crystal; system; theory; remark; result
a-TiO₂ (4.1 OH/nm²); reaction O-H* + Mo(NMe2)4 → O-Mo(NMe2)3* + HNMe2 (Mo(NMe2)4 = tetrakis(dimethylamido)molybdenum), 1.46 nm² supercell; rev-vdW-DF2//r²SCAN+rVV10; "not checked against measurements; one patch of a glass that a learned potential made"; "reaction energy with the products still adsorbed, referenced to the separated reactants -2.43 eV; overall reaction energy, separated reactants to separated products -1.59 eV; E_des of the gaseous product 0.84 eV"
the reaction CH3CH* + O* → CH3C* + OH* on Cu(111); -; r²SCAN+rVV10//rev-vdW-DF2; not checked against measurements; ΔE of reaction with adsorbates at infinite separation -0.38 eV